Simulation summary

m-HfO2, copper incorporated on the hafnium sublattice, charge -1, spin 1, about C1 symmetry, nucleus: Hf with 7 O at 2.04 to 2.24 Å, 3.08 Å from the atom with the most spin
functional: r²SCAN on HSE06 geometries
remark: the ground state is unsure
net unpaired spin inside the atomic Voronoi polyhedron: -0.004 electrons

Si, carbon–nitrogen defect pair (C_{i}–N_{i}), charge 0, spin 1/2, about Cs symmetry, nucleus: Si with 1 N at 1.74 Å, 1 C at 1.84 Å and 3 Si at 2.32 to 2.50 Å, 1.84 Å from the atom with the most spin, mean of 2 alike
functional: PBEsol on HSE06 geometries
net unpaired spin inside the atomic Voronoi polyhedron: 0.019 electrons